DFT results

- Th3Si2 (P4/mbm), (101) surface, 5.4 Å film: r2SCAN meta-GGA calculated energy band gap 0.0 eV
- Fe (I4/mmm), neutral O interstitial, 32-atom cell: optB86b-vdW DOS within ~0.4 eV of E_F 1.337 states/eV per atom, spin polarization near the Fermi level 2.66 %, total magnetic moment per cell 3.95 μB, maximum local spin moment 1.642 μB